Simulation summary

formula & space group & system & method & remark & energy of formation [eV] \\
\hline
Ba$_{2}$Cu$_{4}$Ge$_{3}$Sn & P$\bar{4}$m2, no. 115 & neutral Cu antisite on the Ge site (Cu$_\text{Ge}$) (4-fold site), 30-atom host supercell, chemical potentials taken from the elemental phases & BEEF-vdW & doubtful: it includes the strain energy of another functional's geometry & 0.36 \\
ordered Zr$_{0.75}$Ti$_{0.25}$As & P3m1, no. 156 & neutral As vacancy (V$_\text{As}$) (site 1 of 4), 32-atom host supercell, chemical potentials taken from the elemental phases & PET-OMAD-S (machine-learned potential) & - & 3.48 \\
As$_{6}$BGaIn$_{4}$ & P1, no. 1 & neutral Ga antisite on the In site (Ga$_\text{In}$) (site 4 of 4), 36-atom host supercell, chemical potentials taken from the elemental phases & DFT-PBEsol & - & -0.37 \\
Ba4Cu3O6Se & Im-3m & neutral O vacancy, 28-atom cell, from the pure elements & DFT-PBEsol & - & 2.57 \\
V12Al3Ge & Pmmm & neutral V vacancy (site 3 of 5), 32-atom cell, from the pure elements & rMS-RPBEl & doubtful: it includes the strain energy of another functional's geometry & 2.50 \\
Al$_{2}$As$_{2}$GaSb & Imm2, no. 44 & neutral Al antisite on the Sb site (Al$_\text{Sb}$), 30-atom host supercell, chemical potentials taken from the elemental phases & hybrid DFT (HSE06) & doubtful: it includes the strain energy of another functional's geometry & 2.73 \\
Pd3ZnO6 & Cmmm & neutral Zn interstitial, 40-atom cell, from the pure elements & PET-OMat-S (machine-learned potential) & - & 0.70 \\
TaCo6Al & P-6m2 & neutral Ta-on-Co antisite (site 2 of 2), 24-atom cell, from the pure elements & N12 & doubtful: it includes the strain energy of another functional's geometry & -0.06 \\
S$_{8}$Sn$_{3}$Ta & P2/m, no. 10 & neutral S vacancy (V$_\text{S}$) (site 2 of 4), 24-atom host supercell, chemical potentials taken from the elemental phases & HSE06+D3(BJ) & doubtful: it includes the strain energy of another functional's geometry & 2.17 \\
NiSn2 & Fm-3m & neutral Ni interstitial, 24-atom cell, Ni-rich & r²SCAN-L & doubtful: it includes the strain energy of another functional's geometry & 1.31 \\
O$_{6}$Pt$_{2}$Sn & - & neutral O vacancy (V$_\text{O}$) (next to 1 Pt and 2 Sn) in a sheet, 27-atom host supercell, chemical potentials taken from the elemental phases & DFT (r2SCAN) & - & 3.45 \\
Cu2GaAl3 & P-4m2 & neutral Al vacancy (site 3 of 3), 48-atom cell, from the pure elements & hybrid DFT (HSE06) & doubtful: it includes the strain energy of another functional's geometry & 1.95 \\
Ba3NiN2O & P4/mmm & neutral Ba vacancy (6-fold site), 28-atom cell, from the pure elements & hybrid DFT (HSE06) & doubtful: it includes the strain energy of another functional's geometry & 4.75 \\
NbNi$_{8}$Pt$_{3}$ & P3m1, no. 156 & neutral B interstitial (B$_\text{i}$), 36-atom host supercell, chemical potentials taken from the elemental phases & DFT (r2SCAN) & - & 0.53 \\
Ge8S3Se5 & P1 & neutral S vacancy (site 1 of 2), 32-atom cell, from the pure elements & rVV10 & - & 2.39 \\
AuCu2Sn3 & P-3m1 & neutral Au interstitial, 36-atom cell, from the pure elements & N12 & doubtful: it includes the strain energy of another functional's geometry & 0.05 \\